Crystal & Symmetry & System & Functional & Remark & Result & lab value \\
\hline
monoclinic HfO2 & P21/c & - & PBE0 & - & theoretical band gap 6.45 eV & band gap 5.7 eV (monoclinic) \\
SnHgNa₂Se₄ & I-4 & - & r²SCAN & - & mean electronic relative permittivity 5.357; long-wavelength refractive index (mean over directions) 2.314 & - \\
Rh5Sb3 & Cmmm & - & PBEsol & - & elastic Debye temperature 227.5 K & - \\
BiNi₂In₄Ag₂Sb₃ & C2 & - & r2SCAN+rVV10 & - & formation energy 0.09 eV per atom & - \\
AlIrMoW & Pmmm & - & HISS & doubtful & mean Fermi velocity 5.317 10⁵ m/s & - \\
Sn₃ZrTe₈ & R-3m & - & r2SCAN+D3(BJ) & - & lowest optical phonon at the zone centre (negative if imaginary) 18.12 cm⁻¹ & - \\
B2 CuPd & - & external pressure of 4 GPa & HSE06 & - & density of states within about 0.2 eV of the Fermi level 0.218 states/eV per atom; mean Fermi velocity 8.936 10⁵ m/s & - \\
Nb₂ZrC₂ & Immm & - & SOGGA & - & formation energy -0.73 eV per atom & - \\